LaY3AgAu [I4/mmm]; r2SCAN; volume per atom 27.6 Å³/atom
Hf5Se4 [I4/m]; PBEsol; D(E) averaged from about 0.4 eV below to about 0.4 eV above E_F 0.490 states/eV per atom
CaNi2Ga2 [P4/nmm]; PBEsol; elastic stiffness coefficient c33 119.6 GPa; elastic stiffness coefficient c44 31.60 GPa; Poisson's ratio (Voigt–Reuss–Hill average) 0.390; speed of sound (longitudinal, polycrystalline) 4.596 km/s; transverse acoustic velocity v_T in polycrystalline form 1.952 km/s; Θ_D (elastic) 259.8 K
Mo3RuFe8 [P3m1], neutral antisite molybdenum on the iron sublattice (Mo_Fe) (site 2 of 4), vs. pure elements, 36 atoms/cell; PBEsol; energy of formation 0.48 eV